Simulation summary

Pr4O4(PO4)Cl [Pmn21]; DFT (r2SCAN); ν of the strongest IR band 341 cm-1; intensity of the strongest IR band 1612 km/mol; total integrated IR intensity 10639 km/mol; highest infrared-active longitudinal optical mode frequency 1075 cm-1
CuHg₂GaS₄ [I4̄, no. 82]; HSE06 + SOC; Seebeck coefficient S of the undoped material at 600 K -584 μV/K; Seebeck coefficient S of the undoped material at 900 K -372 μV/K
BaAg₂HfS₄ [I222, no. 23]; DFT (r2SCAN); powder SHG coefficient 8.22 pm/V; maximum SHG coefficient d for parallel pump and harmonic polarizations 11.2 pm/V; Miller's rule coefficient Δ 0.061 pm/V
ErMn₂O₅ [Pbam, no. 55]; r2SCAN+U; vibrational free energy at 50 K 72 meV atom⁻¹; vibrational free energy at 100 K 71 meV atom⁻¹; vibrational free energy at 200 K 64 meV atom⁻¹; vibrational free energy at 298 K 51 meV atom⁻¹; vibrational free energy at 600 K -26 meV atom⁻¹; vibrational free energy at 1000 K -183 meV atom⁻¹